Simulation summary

compound  symmetry  functional  result
Mn2Fe2NiIrAl2  P-4m2  r2SCAN meta-GGA  absolute value of eQV_zz/h at the nickel nucleus 6.40 MHz; highest Ni NQR frequency 3.41 MHz; electric field gradient V_zz at Al 0.93 ×10²¹ V/m²; Al quadrupolar asymmetry parameter η_Q 0.90; absolute value of eQV_zz/h at the aluminum nucleus 3.28 MHz; highest Al NQR frequency 0.883 MHz
ScMgRu4Ga2  P4/mmm  r2SCAN meta-GGA  absolute value of eQV_zz/h at the magnesium nucleus 2.14 MHz; highest Mg NQR frequency 0.643 MHz; electric field gradient V_zz at Ru -2.05 ×10²¹ V/m²; Ru quadrupolar asymmetry parameter η_Q 0.58; absolute value of eQV_zz/h at the ruthenium nucleus 22.8 MHz; highest Ru NQR frequency 6.47 MHz
Na6GaF12  R-3  r2SCAN meta-GGA  absolute value of eQV_zz/h at the gallium nucleus 9.06 MHz; highest Ga NQR frequency 4.53 MHz
KSrScCl6  P-31c  r²SCAN+rVV10  absolute value of eQV_zz/h at the strontium nucleus 24.7 MHz; highest Sr NQR frequency 4.11 MHz; electric field gradient V_zz at Sc -0.047 ×10²¹ V/m²; Sc quadrupolar asymmetry parameter η_Q 0.00; absolute value of eQV_zz/h at the scandium nucleus 0.251 MHz; highest Sc NQR frequency 0.054 MHz
CrCo2Zn2  I4/mmm  r2SCAN meta-GGA  absolute value of eQV_zz/h at the cobalt nucleus 21.5 MHz; highest Co NQR frequency 4.61 MHz; electric field gradient V_zz at Zn -1.16 ×10²¹ V/m²; Zn quadrupolar asymmetry parameter η_Q 0.00; absolute value of eQV_zz/h at the zinc nucleus 3.41 MHz; highest Zn NQR frequency 1.02 MHz
CoNiB  Fmmm  r2SCAN meta-GGA  absolute value of eQV_zz/h at the nickel nucleus 16.1 MHz; highest Ni NQR frequency 8.47 MHz; electric field gradient V_zz at B 0.75 ×10²¹ V/m²; B quadrupolar asymmetry parameter η_Q 0.18; absolute value of eQV_zz/h at the boron nucleus 0.734 MHz; highest B NQR frequency 0.369 MHz
Ta3Sb2S6  P63/mcm  r2SCAN meta-GGA  absolute value of eQV_zz/h at the antimony nucleus 407 MHz; highest Sb NQR frequency 122 MHz
K2B2S7  C2/c  r2SCAN meta-GGA  absolute value of eQV_zz/h at the boron nucleus 0.205 MHz; highest B NQR frequency 0.117 MHz
CsLiYBr5  C2/c  r²SCAN+rVV10  absolute value of eQV_zz/h at the lithium nucleus 0.033 MHz; highest Li NQR frequency 0.018 MHz; electric field gradient V_zz at Y 2.01 ×10²¹ V/m²; Y quadrupolar asymmetry parameter η_Q 0.94
ZnCoGeO4  P4122  r²SCAN+U  absolute value of eQV_zz/h at the cobalt nucleus 20.3 MHz; highest Co NQR frequency 4.08 MHz; electric field gradient V_zz at Ge 1.31 ×10²¹ V/m²; Ge quadrupolar asymmetry parameter η_Q 0.62; absolute value of eQV_zz/h at the germanium nucleus 6.19 MHz; highest Ge NQR frequency 1.00 MHz
LaVO4  P21/c  r2SCAN meta-GGA  absolute value of eQV_zz/h at the vanadium nucleus 5.41 MHz; highest V NQR frequency 1.11 MHz
CoTa3S6  P6322  r2SCAN meta-GGA  absolute value of eQV_zz/h at the sulfur nucleus 5.43 MHz; highest S NQR frequency 2.80 MHz
Ti3Fe3N  Fd-3m  r2SCAN meta-GGA  absolute value of eQV_zz/h at the nitrogen nucleus 0.080 MHz; highest N NQR frequency 0.060 MHz
LiHF  Fmmm  r²SCAN+rVV10  absolute value of eQV_zz/h at the hydrogen nucleus 0.218 MHz; highest H NQR frequency 0.165 MHz; electric field gradient V_zz at F -0.33 ×10²¹ V/m²; F quadrupolar asymmetry parameter η_Q 0.08
Sr6As2N  P21/c  r²SCAN+rVV10  absolute value of eQV_zz/h at the nitrogen nucleus 0.693 MHz; highest N NQR frequency 0.649 MHz
B2AsP  P-4m2  r2SCAN meta-GGA  absolute value of eQV_zz/h at the arsenic nucleus 1.80 MHz; highest As NQR frequency 0.902 MHz; electric field gradient V_zz at P -0.03 ×10²¹ V/m²; P quadrupolar asymmetry parameter η_Q 0.00